Calculated properties

1. RbAuS [Cmcm]: r²SCAN+rVV10 Vzz(Au) -55.0 ×10²¹ V/m², Au-site field-gradient asymmetry parameter 0.07
2. Ce2NiIr [P21/m]: r2SCAN Vzz(Ir) -26.8 ×10²¹ V/m², Ir-site field-gradient asymmetry parameter 0.82
3. RbAuTe [P63/mmc]: r²SCAN+rVV10 Vzz(Au) 40.1 ×10²¹ V/m², Au-site field-gradient asymmetry parameter 0.00
4. Y3Ir2In3 [P-62m]: r2SCAN Vzz(Ir) 29.0 ×10²¹ V/m², Ir-site field-gradient asymmetry parameter 0.00, Ir quadrupolar coupling constant CQ (absolute value) 572 MHz, highest-frequency Ir NQR line 286 MHz
5. Y2RuAu [P4/mmm]: r2SCAN Vzz(Au) -8.12 ×10²¹ V/m²
6. stannite-type Cu2HgSnS4: r2SCAN Vzz(Hg) 2.44 ×10²¹ V/m², Hg-site field-gradient asymmetry parameter 0.00
7. CaYAuGa [P4mm]: r2SCAN Vzz(Au) -3.38 ×10²¹ V/m², Au-site field-gradient asymmetry parameter 0.00, Au quadrupolar coupling constant CQ (absolute value) 44.7 MHz, highest-frequency Au NQR line 22.3 MHz
8. TbPtSi [Pnma]: r2SCAN Vzz(Pt) 15.6 ×10²¹ V/m², Pt-site field-gradient asymmetry parameter 0.35
9. Cs2NiIrO6 [P-3m1]: r²SCAN+U Vzz(Ir) -9.09 ×10²¹ V/m², Ir-site field-gradient asymmetry parameter 0.00, Ir quadrupolar coupling constant CQ (absolute value) 179 MHz, highest-frequency Ir NQR line 89.6 MHz
10. RbAuO [I4/mmm]: r2SCAN Vzz(Au) -43.5 ×10²¹ V/m², Au-site field-gradient asymmetry parameter 0.15
11. Ce2FeIr3Si4 [P-4m2]: r2SCAN Vzz(Fe) -1.44 ×10²¹ V/m², Fe-site field-gradient asymmetry parameter 0.08
12. LiGdAu2 [P63/mmc]: r2SCAN Vzz(Au) -5.90 ×10²¹ V/m², Au-site field-gradient asymmetry parameter 0.14, Au quadrupolar coupling constant CQ (absolute value) 78.0 MHz, highest-frequency Au NQR line 39.1 MHz